First-principles data

TiIBr [P3m1] | r2SCAN+D4 | average volume per atom: 30.3 Å3/atom
SmFe4B [P6/mmm] | r2SCAN | average volume per atom: 13.4 Å3/atom